Computed values

Task: estimate the r2SCAN+rVV10 result for LaY2Sb3 (Immm).
Answer: single-crystal elastic constant C11 110 GPa, single-crystal elastic constant C12 17.7 GPa, single-crystal elastic constant C13 59.7 GPa, single-crystal elastic constant C22 150 GPa, single-crystal elastic constant C23 18.0 GPa and single-crystal elastic constant C33 110 GPa

Task: estimate the DFT-r2SCAN result for Li$_3$Y$_3$MnS$_8$ (#166).
Answer: heat of formation -1.81 eV per atom